First-principles data

compound & space group & method & resistivity times mean free path along worst axis [×10⁻¹⁶ Ω m²] \\
\hline
Y₅Pt₂Ge₅ & C2/m & r²SCAN & 74.0 \\
Y₉In₃C₂ & P-3m1 & r²SCAN & 73.7 \\
ScAu₂ & I4/mmm & r²SCAN & 17.2 \\
Ba2Ag6ZnGa & R-3m & r²SCAN & 23.6 \\
Sc5Zn4Ga & P4/mmm & r²SCAN & 20.4 \\
Ni₂InP & Pmmn & r²SCAN & 21.8 \\
Ru2Rh9Pt & P4/mmm & r²SCAN & 8.26 \\
Ti₅MoAl₂ & I4/mmm & r²SCAN & 28.0 \\